Calculated properties

PBE+U predicts that NaB₂VO₆ (Pmn2₁) has a highest spin magnetic moment among all atomic sites of 0.000 μB.

CHGNet 0.3.0 (machine-learned potential) gives CsSrBr₃ (Pm3̄m) (on the lattice of CsCaBr3) a modulus of rigidity (Hill average) of 5.51 GPa, a Young's modulus E in the Hill approximation of 15.63 GPa, an elastic stiffness coefficient c11 of 65.78 GPa, an elastic stiffness coefficient c12 of 15.45 GPa, an elastic stiffness coefficient c44 of 0.42 GPa and a Hill-averaged Poisson ratio of 0.419.

PW91 predicts that HfTi₄Se₁₀ (P3̄m1) (+1.2% biaxial strain in the (0001) plane) has a density of states within about 0.4 eV of the Fermi energy of 0.292 states/eV per atom.

DFT-PBE predicts that HfZr₂O₆ (C2) (-1% uniaxial strain along [001]) has an average electron effective mass of 0.64 m_e.